First-principles data

Crystal & Space group & System & Theory & Remark & Result \\
\hline
IrSnTe4 & C2/m & +4.5% uniaxial strain along [001] & PET-OMAD-S (machine-learned potential) & without LO-TO splitting & highest Γ-point phonon frequency 164 cm-1 \\
Ir3Ni & R-3m & - & r²SCAN & doubtful & elastic constant C44 169.9 GPa; Hill-averaged Poisson ratio 0.255; longitudinal wave velocity of the polycrystalline aggregate 5.443 km s⁻¹; transverse sound velocity v_t of the polycrystalline aggregate 3.121 km s⁻¹; θ_D from the mean sound velocity 434.0 K \\
NiRh5 & P-6m2 & - & r²SCAN & doubtful & magnetic moment per atom 0.36 μB/atom \\
CuHg2GaTe4 & I-42m & - & HSEsol & - & orientationally averaged effective hole mass (harmonic average) 0.108 m₀ \\